Computed values

threefold-coordinated Si with back bonds to one Ge, one O and one Si near the interface of HfO2/SiO2 on Si-strained Si0.75Ge0.25(001), 0.6 Å into the Si0.75Ge0.25 from interface 1, the upper (001) face of Si0.75Ge0.25 against SiO2, total charge 0, reaction: Si• + HF → Si-F + H
functional: r²SCAN
remark: one path at one site in one model; not checked against measurements
total-energy change from separated reactants to separated products: -0.13 eV

near-interface Ge dangling bond backed by three Ge, GeO2 on Ge(001), model 2, 0.2 Å into the Ge from interface 2, total charge 0, reaction: Ge• + H2 → Ge-H + H
functional: r2SCAN+rVV10
remark: one path at one site in one model; not checked against measurements
total-energy change from separated reactants to separated products: 1.61 eV

silicon dangling bond with two Si neighbors and one O neighbor, near the interface between Si(001) and Al2O3, 0.6 Å into the Si from interface 1, the upper (001) face of Si against Al2O3, total charge 0, reaction: Si• + HF → Si-F + H
functional: RPBE
remark: one path at one site in one model; not checked against measurements
total-energy change from separated reactants to separated products: 0.56 eV

N dangling bond (backed by three Ga) near the interface of Si3N4 on the polar faces of GaN, 1.0 Å into the GaN from interface 2, the N face, (000-1), of GaN against Si3N4, total charge 0, reaction: N• + H2 → N-H + H
functional: LC-ωPBE
remark: one path at one site in one model; the dangling bond's spin starts on another atom; not checked against measurements
total-energy change from separated reactants to separated products: 0.08 eV

near-interface Si dangling bond with three Si back-bonds at HfSiO4/Si(001), 0.6 Å into the Si from interface 1, the upper (001) face of Si against HfSiO4, total charge 0, reaction: Si• + H2 → Si-H + H
functional: RPBE
remark: one path at one site in one model; the same calculation in HSE06 missed its lab check
total-energy change from separated reactants to separated products: 1.34 eV

Si dangling bond with one back bond each to Ge, O and Si near the SiO2/Si0.5Ge0.5(001) interface (Si0.5Ge0.5 strained to Si), 0.7 Å into the Si0.5Ge0.5 from interface 2, total charge 0, reaction: Si• + H2 → Si-H + H
functional: r2SCAN+rVV10
remark: one path at one site in one model; the same calculation in HSE06 missed its lab check
total-energy change from separated reactants to separated products: 1.29 eV

In dangling bond with two As and one O back bonds near the interface between Al2O3 and In-terminated InAs(001), 0.7 Å into the InAs from interface 2, the lower cation-terminated (001) face of InAs against Al2O3, total charge 0, reaction: In• + H2 → In-H + H
functional: LC-ωPBE
remark: one path at one site in one model; not checked against measurements
total-energy change from separated reactants to separated products: 1.73 eV

near-interface N-Si2 dangling bond in the Si3N4/Si(001) system, 0.4 Å into the Si from interface 1, total charge 0, reaction: N• + H2 → N-H + H
functional: HSE
remark: one path at one site in one model; not checked against measurements
total-energy change from separated reactants to separated products: 0.44 eV

a Ga dangling bond (backed by three N) near the interface of HfO2 on GaN(0001), 0.7 Å into the GaN from interface 1, the Ga face, (0001), of GaN against HfO2, total charge 0, reaction: Ga• + HF → Ga-F + H
functional: HSE
remark: one path at one site in one model; not checked against measurements
total-energy change from separated reactants to separated products: 0.18 eV